Calculated properties

r2SCAN gives the (111) surface of Sr6Mg2N (Fm-3m) (ending in Mg over 3 Sr) a tensile surface stress averaged over directions of 0.0 N/m.
HSE06 gives a random substitutional alloy of SnSeTe (Te content 37.5%) (Pnma, orthorhombic) a calculated band gap with spin-orbit coupling of 0.94 eV and a calculated least direct gap of 1.37 eV.
HSE06 predicts that a H₅K₃Zn(110) slab (I4/mcm, tetragonal) (K-terminated, with 2 H beneath, from the bulk band edges) has an electron affinity of -0.56 eV.
r2SCAN gives a Mo₆S₈Sr(101̄1) slab (R3̄, rhombohedral) (Sr-terminated, with S beneath) a work function of 2.57 eV.
r2SCAN predicts that the (110) surface of Pu2Pt2In (P4/mbm) (ending in 2 In over Pu and, on the other side, ending in Pu over Pt) has a mean surface energy of 1.30 J/m² and a mean tensile surface stress averaged over directions of 0.9 N/m.
r2SCAN with HSE06 band edges gives cadmium at the silver position in silver(I) nitrate (R3c, rhombohedral) (μi fixed by the host's decomposition phases) (remark: further charges may be stable) a formation energy with Fermi level in mid gap of 1.03 eV.
r2SCAN predicts that a B₂Co₃Y(101̄0) slab (P6/mmm, hexagonal) (B-terminated, with 2 Co beneath and, on the other side, YCo-terminated, with B beneath) has a mean surface energy of 2.61 J/m² and a mean tensile surface stress averaged over directions of 0.7 N/m.
r2SCAN+rVV10 with HSE06 band edges gives interstitial Se in SbAs3Se6 (P21/m) a zero phonon line (hole capture at charge -2) of 0.48 eV, a relaxation energy (hole capture at charge -2) of 0.27 eV, a mean phonon energy (hole capture at charge -2) of 14 meV, a lower bound on the Huang Rhys factor (hole capture at charge -2) of 19.5 and a classical barrier to nonradiative capture (hole capture at charge -2) of 0.04 eV.
HSE06 predicts that the (001) surface of SrTm2O4 (Pnma) (ending in O over O and Sr, from the bulk band edges) (remark: 4f levels left out) has an ionization potential of 6.31 eV.
r2SCAN+U+rVV10 predicts that I₄SrV (C2/m, monoclinic) has a volume of 38.4 Å³ per atom.
r2SCAN predicts that an IrO₆ScSr₂(201̄) slab (C2/m, monoclinic) (terminated by half a plane of Sc, with 2 O beneath) has a surface energy of 1.67 J/m².
r2SCAN gives the (100) surface of Cu4Mo5O17 (P-1) (ending in half a plane of O over O, half a plane of O and O, from the bulk band edges) an electron affinity of 4.96 eV.